MACE-MPA-0 (machine-learned potential) predicts that a neutral Hf_Nb center in monoclinic LaHfNbN3 (space group P2_1/m, monoclinic) (24-atom cell, chemical potentials of the pure elements) has a formation energy E_f of -0.84 eV.
WC gives an Au_Rh center (site 1 of 3) in tetragonal La2Rh4Ge3Si (space group P-4m2, tetragonal) (substituted fraction x = 1/16) (remark: doubtful: it includes the strain energy of another functional's geometry) a substitution energy of 0.96 eV.
HISS predicts that the (0001) hexagonal Fr2RbSb surface (space group P6_3/mmc, hexagonal) (6.0 Å thick layer) (remark: doubtful: this k-mesh is coarse for a metal) has an E_vac − E_VBM of 2.07 eV.
r²SCAN gives tetragonal GdZnAsO (space group P4/nmm, tetragonal) an average volume per atom of 17.5 Å³ per atom.
r2SCAN+rVV10 predicts that a Hf_Zr center in cubic Laves phase ZrCo2 (substituted fraction x = 1/8) has an electronic density of states near the Fermi level (within about 0.4 eV) of 1.188 states/eV per atom.
PET-OMat-S (machine-learned potential) predicts that a Lu_Y center in orthorhombic lanthanum yttrium oxide (space group Pnma, orthorhombic) (substituted fraction x = 1/8) has a substitution energy of -0.35 eV.
HSE12 gives the (100) orthorhombic Sc2Se surface (space group Pnma, orthorhombic) (10.8 Å thick layer) (remark: doubtful: it includes the strain energy of another functional's geometry) a specific surface energy of 0.84 J/m2.
r²SCAN gives monoclinic Cu4MoSO10 (space group Cm, monoclinic) a ΔHf of -1.22 eV per atom.
HSE predicts that rhombohedral In3ScO6 (space group R-3, rhombohedral) has an average volume per atom of 12.8 Å³ per atom.
r²SCAN predicts that the (001) tetragonal RuAl2 surface (space group I4/mmm, tetragonal) (16.8 Å thick layer) has a mean nearest-neighbour (NN) spacing of 2.576 Å, an extent of the slab's atomic coordinates along the surface normal of 15.23 Å and a shortest interatomic distance of 2.564 Å.
GGA-PBEsol gives a Zn_Au center (8-fold site) in monoclinic Sr3Au9Ag2 (space group C2/m, monoclinic) (substituted fraction x = 1/18) an electronic density of states near the Fermi level (within about 0.4 eV) of 0.303 states/eV per atom.
HSE predicts that the (10-10) rhombohedral Ti2Ni3Cu3 surface (space group R32, rhombohedral) (9.8 Å thick layer) has a theoretical energy band gap of 0.00 eV.
GGA-PBEsol gives a neutral La vacancy in CaLa2SbN (space group P4/mmm) (30-atom cell, from the pure elements) a formation energy E_f of 0.87 eV.
r²SCAN gives tetragonal PtPd3 (space group I4/mmm, tetragonal) a lattice constant a of 3.921 Å and a cell length c of 7.790 Å.
LDA (VWN) predicts that an As_Si center in rhombohedral ZrCoSiGe (space group R3m, rhombohedral) (25% As doping) has an electronic density of states near the Fermi level (within about 0.4 eV) of 0.530 states/eV per atom.
PET-OMat-S (machine-learned potential) predicts that a neutral V_As center (site 2 of 2) in tetragonal YScAs2O8 (space group I-4m2, tetragonal) (36-atom cell, chemical potentials of the pure elements) has a formation energy E_f of 8.05 eV.